Computed values

H-saturated Si(100)-2×1 (two H per dimer, one on each Si), band of the Si-Si stretch of Si bonded to three C and Si (mixed with the motion of the slab's own bonds; one mode per cell) at the reacting site after the step Si-H* + SiMe3Cl → Si-SiMe3* + HCl, cell area 1.2 nm² | r2SCAN+rVV10 (remark: the product may have lower forms) | mean length of the stretching bonds 2.365 Å | Cartesian force constant between the bond's two atoms (along the bond) 8.0 eV/Å²